| crystal | symmetry | method | result |
|---|---|---|---|
| Pb2B2O5 | P1 | r2SCAN meta-GGA | hole effective mass along a direction 21° from [1−10] 3.2 m₀; effective hole mass along a direction tilted 17° from the c axis 4.7 m₀; hole effective mass along a direction 25° from [11−1] 14 m₀ |
| Pr(OH)2Cl | P2_1/m | r2SCAN meta-GGA | m*h,b 1.1 m₀; hole eff. mass (12° from ab-plane normal) 1.9 m₀; effective mass of holes at 12° to the a-axis 2.7 m₀ |
| Cs2Rb3TlBr6 | C2/m | r²SCAN+rVV10 | m*h,b 5.3 m₀; hole effective mass along a direction 22° from [10−1] 5.9 m₀; hole effective mass along a direction 19° from [101] 10 m₀ |
| C7H7N2NdO8 | P-1 | r²SCAN+rVV10 | effective mass of holes at 10° to the a-axis 32 m₀; hole effective mass along a direction 22° from [011] 39 m₀ |
| Sr2MgAs2 | Cmc21 | r²SCAN+rVV10 | hole effective mass along the a axis 0.63 m₀; m*h,b 1.2 m₀; c-axis hole effective mass 1.5 m₀ |
| molybdenum(III) chloride (MoCl3) | P-31c | r²SCAN+U+rVV10 | ab-plane hole mass 5.9 m₀; c-axis hole effective mass 5.3 m₀ |
| SrAl2H8 | C2/m | r2SCAN meta-GGA | m*h,b 0.82 m₀; hole effective mass along a direction 22° from [10−1] 1.1 m₀; hole effective mass along a direction 28° from [101] 1.7 m₀ |
| CrTeI | P3m1 | r²SCAN+rVV10 | ab-plane hole mass 2.1 m₀; c-axis hole effective mass 0.36 m₀ |
| C8H12BrN3O3S | P2_1 | r²SCAN+rVV10 | hole effective mass along the a axis 2.2 m₀; out-of-plane hole effective mass (⊥ ab) 18 m₀ |
| KNp3O9 | Pm | r2SCAN meta-GGA | m*h,b 1.4 m₀; hole effective mass along a direction 5° from [101] 39 m₀ |
| Ba6Cu3N5 | P4_2mc | r2SCAN meta-GGA | ab-plane hole mass 3.0 m₀; c-axis hole effective mass 1.7 m₀ |
| C12H12CoN2O6V2 | P-1 | r²SCAN+rVV10 | m*h,b 8.7 m₀ |
| C20H19ClN2O | P1 | r²SCAN+rVV10 | hole effective mass along a direction 18° from [10−1] 14 m₀; hole effective mass along a direction 16° from [101] 17 m₀ |
| KUCl4 | C2/c | r²SCAN+U | c-axis hole effective mass 0.16 m₀; hole effective mass perpendicular to the bc plane 13 m₀; m*h,b 36 m₀ |
| K3NaTc2O8 | C2/m | r2SCAN meta-GGA | m*h,b 3.3 m₀; hole effective mass along the a axis 4.0 m₀ |
| HgAs | R-3m | r²SCAN+rVV10 | ab-plane hole mass 3.8 m₀; c-axis hole effective mass 0.078 m₀ |